Simulation summary

| formula | system | method | remark | result |
|---|---|---|---|---|
| a free-standing (001) film of 6 cation layers cut from polar orthorhombic (Pca21) ZrO2 | polar axis c, 1×2 cell, with 3 × (OH⁻ added on the positive face and H⁺ added on the negative face) per 53 Å² cell | r2SCAN+rVV10 | not checked against measurements; includes the effect of the field from its faces' net charge | surface excess energy per unit area relative to the parent crystal and gaseous H2O at 0 K, averaged over both sides 0.952 J/m²; energy measured from the monoclinic (P21/c) bulk and a reservoir of free H2O at 0 K 299.1 meV per cation |
| free-standing (112) slab of tetragonal (P42/nmc) Hf0.5Zr0.5O2 with 8 cation layers | 3.6 × 3.6 × 5.2 Å cell setting, Hf/Zr ordered in alternate layers, 1 O removed per 37 Å² of each surface and 2 Cl added per atom removed | one-shot HSE06 on r2SCAN+rVV10 orbitals and geometries | not checked against measurements; the film left that phase as it relaxed, and what it became depends on the search | surface excess energy per unit area, averaged over the top and bottom surfaces and referenced to the crystal and free HCl and H2O at 0 K 0.273 J/m²; formation energy relative to bulk monoclinic P21/c and gas-phase HCl and H2O at 0 K 204.0 meV per cation |
| substrate-free HfO2 film with a thickness of 6 cation layers, cut parallel to the (100) plane of the polar Pca21 crystal | polar axis along c, in-plane lattice parameters relaxed, areas refer to the as-cut cell, clean surfaces | PBEsol on r2SCAN+rVV10 geometries | not checked against measurements; the film left that phase as it relaxed, and what it became depends on the search | surface excess energy per unit area relative to the parent crystal, averaged over both sides 1.180 J/m²; E − E(bulk monoclinic P21/c) 370.0 meV per cation; size of the vacuum-level shift from one face to the other 0.00 eV |